Simulation summary

Co₂RhNi₃Zn₆ [Immm] was studied in LDA (remark: doubtful: it includes the strain energy of another functional's geometry), where its mixing energy relative to RhNiZn₂ and CoNiZn₂ in the Fm3̄m structure equals 4.544 meV per atom.